DFT results

With AM05, we obtain for ordered AgCl<sub>0.5</sub>I<sub>0.25</sub>Br<sub>0.25</sub> in I-4, tetragonal (remark: doubtful: it includes the strain energy of another functional's geometry) a formation energy referenced to the I-42d phases of Ag<sub>2</sub>ClBr and Ag<sub>2</sub>ClI of 0.344 meV atom⁻¹.